First-principles data

1. gas-phase dissociative electron attachment e⁻ + aniline → C6H6N⁻ (SMILES [NH]c1ccccc1) + H: CCSD(T)//ωB97X-D3(BJ) (remark: not checked against measurements) thermochemical threshold energy at 0 K 2.26 eV